RbLa₂TlSe₄ in P6̄m2, No. 187 by r2SCAN -> hole effective mass mh* harmonically averaged over directions 1.097 m_0
CdAlSbSe in R3m by WC -> hole effective mass mh* harmonically averaged over directions 0.139 m_0
Sc₃InS₆ in R3, No. 146 by MS1 -> hole effective mass mh* harmonically averaged over directions 0.584 m_0
RaPbSe₂ in R3̄m, No. 166 by r²SCAN+SOC (remark: doubtful) -> hole effective mass mh* harmonically averaged over directions 0.532 m_0
AgAuIn₂Te₄ in Fmm2, No. 42 by PBEsol -> hole effective mass mh* harmonically averaged over directions 0.512 m_0, Voigt–Reuss–Hill shear modulus 5.95 GPa, Hill-averaged Young's modulus 16.01 GPa, maximum phonon frequency at Γ (simulation cell) 204.7 cm^-1, excess enthalpy over a mechanical mixture of I4̄2m AuInTe₂ and I4̄2m AgInTe₂ -2.879 meV atom⁻¹, Poisson's ratio νH in the Hill approximation 0.346
In₃GaSb₄ in P4̄m2, No. 115 by HSE06 (remark: doubtful: the gap is so narrow that the bands may be inverted) -> hole effective mass mh* harmonically averaged over directions 0.044 m_0
BaMgAg₂V₂O₈ in P3̄, No. 147 by HLE16 (remark: doubtful) -> hole effective mass mh* harmonically averaged over directions 5.075 m_0
Li₄AgAu₃S₄ in C2/m, No. 12 by r2SCAN -> hole effective mass mh* harmonically averaged over directions 0.442 m_0, maximum phonon frequency at Γ (simulation cell) 401.7 cm^-1, excess enthalpy over a mechanical mixture of Cmme LiAgS and Cmme LiAuS -3.572 meV atom⁻¹
LiYSe₂ in P3̄m1, No. 164 by TASK -> hole effective mass mh* harmonically averaged over directions 0.491 m_0
Y₂OH₄ in R3̄m, No. 166 by r2SCAN -> hole effective mass mh* harmonically averaged over directions 0.135 m_0
RbLaTl₂I₆ in R3, No. 146 by PBEsol -> hole effective mass mh* harmonically averaged over directions 0.823 m_0, Voigt–Reuss–Hill shear modulus 2.22 GPa, Hill-averaged Young's modulus 6.24 GPa, elastic stiffness constant C11 15.67 GPa, elastic stiffness constant C12 12.59 GPa
KLiSe in Pnma, No. 62 by WC -> hole effective mass mh* harmonically averaged over directions 0.733 m_0
CuGa₃As₂Se₂ in P4̄m2, No. 115 by r2SCAN (remark: doubtful: the gap is so narrow that the bands may be inverted) -> hole effective mass mh* harmonically averaged over directions 0.129 m_0
AuAlS₂ in I4̄2d, No. 122 by r2SCAN -> hole effective mass mh* harmonically averaged over directions 0.765 m_0, maximum phonon frequency at Γ (simulation cell) 445.3 cm^-1
MgZnPtO₄ in Imma, No. 74 by AM05 -> hole effective mass mh* harmonically averaged over directions 1.684 m_0
K2SiH6 in P-3m1 by PBEsol -> hole effective mass mh* harmonically averaged over directions 0.840 m_0, Voigt–Reuss–Hill shear modulus 14.44 GPa, Hill-averaged Young's modulus 35.21 GPa, elastic stiffness constant C11 56.06 GPa, elastic stiffness constant C12 12.59 GPa
CaAgTeCl in R-3m by rVV10 -> hole effective mass mh* harmonically averaged over directions 0.513 m_0, Voigt–Reuss–Hill shear modulus 14.54 GPa, Hill-averaged Young's modulus 39.30 GPa, elastic stiffness constant C11 62.59 GPa, elastic stiffness constant C12 35.95 GPa
SrSn₄Se₃S₂ in Immm, No. 71 by r2SCAN (remark: doubtful) -> hole effective mass mh* harmonically averaged over directions 0.141 m_0
RbClF in I4/mmm by r2SCAN (remark: doubtful) -> hole effective mass mh* harmonically averaged over directions 3.727 m_0
CaMgSe2 in P4/mmm by PBEsol -> hole effective mass mh* harmonically averaged over directions 0.313 m_0, Voigt–Reuss–Hill shear modulus 37.17 GPa, Hill-averaged Young's modulus 91.63 GPa, elastic stiffness constant C11 105.3 GPa, elastic stiffness constant C12 40.94 GPa
Rb₂H₂S in C2/c, No. 15 by r2SCAN (remark: doubtful) -> hole effective mass mh* harmonically averaged over directions 3.178 m_0
Ra₂YPO₆ in Fm3̄m, No. 225 by r2SCAN (remark: doubtful) -> hole effective mass mh* harmonically averaged over directions 2.272 m_0
La2GeCN4F2 in C2/m by r2SCAN -> hole effective mass mh* harmonically averaged over directions 0.837 m_0, maximum phonon frequency at Γ (simulation cell) 2015 cm^-1
Mg2Be3S2Se3 in R3m by BEEF-vdW -> hole effective mass mh* harmonically averaged over directions 0.680 m_0